## cubic BaZrO3 in No. 221, -2.25% isotropic strain within the (001) plane
HSE06@PBE results
calculated energy band gap: 4.96 eV
expt.: unstrained BaZrO3 (cubic perovskite, Pm-3m): band gap = 5.3 eV